First-principles data

r2SCAN+rVV10//rev-vdW-DF2 run on ligand dissociation over Al-terminated NiAl(100) (*Ni(CH3N(CH2)CH2CH2N(CH3)CH3) → *Ni + *CH3N(CH2)CH2CH2N(CH3)CH3) (remark: the same calculation in rev-vdW-DF2 missed its lab check; the barrier may be far too high, as the top wasn't joined to the reactant; no saddle, as the path falls straight to the products) finished: barrier along the proposed path, relative to the adsorbed reactant = 0.87 eV